Simulation summary

Y3Cu4Zn2 [C2/m], (010) surface, 8.5 Å film by HSE06 hybrid DFT => electronic density of states near the Fermi level (within about 0.2 eV) 0.526 states/eV per atom
orthorhombic silicon diselenide by r2SCAN0 => calculated band gap 3.6 eV; vs observed: SiSe2 (phase not stated): band gap 2.4 eV
Mg2STe [R3m, No. 160], neutral Te monovacancy, 64-atom cell by HISS+SOC => calculated largest gap near E_F 2.302 eV, calculated energy gap between occupied and unoccupied states 2.302 eV
Ti7ZrC4 [Pm, No. 6], neutral Ti monovacancy (site 5 of 5), 36-atom cell, from the pure elements by SOGGA (remark: doubtful: it includes the strain energy of another functional's geometry) => ΔE_f 5.0 eV
hafnium(IV) nitride [C2/m, No. 12], (001) face, 16.2 Å film by HSEsol => electron affinity (EA) 3.9 eV
GaAl2Ag3S6 [P31m, No. 157] by DFT (PBEsol) => m_e* 0.36 mₑ
GaTi4N2 [Cmcm, No. 63], Al replacing Ga, 1 in 6 by SevenNet-0 (machine-learned potential) => energy of substitution 0.4 eV
Sn3GaSc2, film, in (001) orientation,, about 8 Å thick (on the ordered crystal's own axes), with Zn for the outermost Sn by HSE06 hybrid DFT => electron work function 3.2 eV
Zr8Zn7Cu [I4/mmm], close pair by CHGNet 0.3.0 (machine-learned potential) => pairwise interaction energy ΔE_int (positive = repulsive) -0.009 eV
Nb5TaC6 [R32, No. 155], O replacing C (site 3 of 3), 1 in 12 by DFT (PBEsol) => energy of substitution -2.5 eV
Ga4Au3PdY2 [P-4m2, No. 115], neutral interstitial Pd, 30-atom cell, from the pure elements by HSE06 hybrid DFT (remark: doubtful: it includes the strain energy of another functional's geometry) => ΔE_f 0.4 eV
CaLiAs, film, in (001) orientation,, about 8 Å thick, with Sr for the outermost Ca by HSE06 hybrid DFT => calculated E_g (direct) 0.809 eV
La3Ir [Pnma], (100) surface, 7.3 Å film by HSE06 hybrid DFT (remark: doubtful: it includes the strain energy of another functional's geometry) => surface energy σ 0.9 J/m^2
Cr2Tl2BaO8 [R-3m, No. 166], neutral Tl antisite on the Cr site, 26-atom cell by MGGAC => calculated largest gap near E_F 0.570 eV, calculated energy gap between occupied and unoccupied states 0.000 eV
Sn2In22Pd3Y6 [P1, No. 1], close pair by r2SCAN meta-GGA => shortest Sn–Sn distance 3.366 Å
Zr3S5Te [P31m, No. 157] by HSE06+D3 => calculated E_g (direct) 1.812 eV
Sn2Ni2NbY [R3m, No. 160], Ba replacing Y, 1 in 4 by DFT (PBEsol) => energy of substitution 2.6 eV
Ni2TaTe3, Mn replacing Ni (9-fold site) in a sheet, 1 in 12 by r2SCAN meta-GGA => electronic density of states near the Fermi level (within about 0.4 eV) 0.468 states/eV per atom, spin polarisation near the Fermi level -7.63 %, total spin moment m_s of the cell 4.175 μ_B, highest spin moment of any atom 3.595 μ_B
Pb2MgSSe2 [P3m1, No. 156], (11-20) face, 10.2 Å film by DFT (PBEsol) => surface energy σ 0.5 J/m^2
Ti5CN4 [I4/mmm, No. 139], (001) face, 10.6 Å film by rMS-RPBEl (remark: doubtful: it includes the strain energy of another functional's geometry) => surface energy σ 1.3 J/m^2
AgK2Fr3Sb2 [R-3m, No. 166], neutral Sb antisite on the Ag site, 32-atom cell by PBE0 => total spin moment m_s of the cell 2 μ_B, highest spin moment of any atom 0.513 μ_B
CoAgRb2Cl6 [P-3m1, No. 164], (10-10) face, 5.9 Å film by HSE06 hybrid DFT => calculated E_g (direct) 2.652 eV
Co2BaP2O8 [R-3, No. 148], neutral Co monovacancy, 52-atom cell by r2SCAN+rVV10 => total spin moment m_s of the cell 23 μ_B, highest spin moment of any atom 2.816 μ_B
MgGa2 [I4/mmm], In substituting for Mg, 1 in 9 by r2SCAN meta-GGA => electronic density of states near the Fermi level (within about 0.4 eV) 0.373 states/eV per atom
Al2Cu9Ge [P4/mmm, No. 123], neutral interstitial O atom, 48-atom cell, from the pure elements by DFT (PBEsol) => ΔE_f -0.8 eV
ZrSnS2Te2 [P-3m1] by vdW-DF2 => electronic density of states near the Fermi level (within about 0.4 eV) 0.486 states/eV per atom
GaIrYLa [Amm2, No. 38], (010) face, 8.3 Å film by r2SCAN+SOC => surface energy σ 1.0 J/m^2
HfTi2Te6 [P-31m], sheet, 4 layers by r2SCAN+D3(BJ) => electronic density of states near the Fermi level (within about 0.2 eV) 0.379 states/eV per atom
WNbTiN3 [P3m1, No. 156], neutral Nb antisite on the W site, 24-atom cell, from the pure elements by WC (remark: doubtful: it includes the strain energy of another functional's geometry) => ΔE_f -1.8 eV
CuPd2Zr [Pmmn, No. 59] by HISS => electronic density of states near the Fermi level (within about 0.4 eV) 0.319 states/eV per atom
LiN3 [C2/m], Mg substituting for Li, 1 in 12 by HSE06 hybrid DFT (remark: doubtful) => total spin moment m_s of the cell 0.253 μ_B, highest spin moment of any atom 0.017 μ_B
Tl2S2Te [Cmc21, No. 36], (110) face, 5.9 Å film by DFT (PBEsol) => surface energy σ 0.2 J/m^2